First-principles data

Ti₃Mo₂Ru₅ intermetallic in P4/mmm by GGA-PBEsol → density of states N(E) averaged over approximately E_F ± 0.2 eV 0.685 states/eV per atom, arithmetic mean of the Voigt and Reuss shear moduli 107.5 GPa, modulus of elasticity (Hill average) 283.4 GPa, elastic stiffness coefficient c11 427.6 GPa, elastic stiffness coefficient c12 151.6 GPa, elastic stiffness coefficient c13 200.8 GPa
AgZnBi intermetallic in Cmcm by r2SCAN+rVV10 → density of states N(E) averaged over approximately E_F ± 0.2 eV 0.292 states/eV per atom
manganese sulfide MnS₂ in P6₃mc, -3.6% biaxial strain in (0001), no Poisson relaxation by rev-vdW-DF2 → density of states N(E) averaged over approximately E_F ± 0.2 eV 0.553 states/eV per atom, near-E_F spin polarization -12.11 %, maximum spin magnetic moment on a single atom 2.492 Bohr magnetons, magnetocrystalline anisotropy energy (positive for an easy axis) -0.061 meV per atom, E_MCA/V (easy axis positive) -0.608 MJ/m³, μ_orb of the most magnetic element -0.001 Bohr magnetons; vs expt.: unstrained MnS2 (pyrite, Pa-3): ordered moment = 5 μB (for Mn)
LaZrAgN in Cmcm, -1% biaxial strain in the (100) plane by GGA-PBEsol → density of states N(E) averaged over approximately E_F ± 0.2 eV 0.668 states/eV per atom, strain energy per atom 2.772 meV per atom, avg. in-plane stress (+ = tension) -2.143 GPa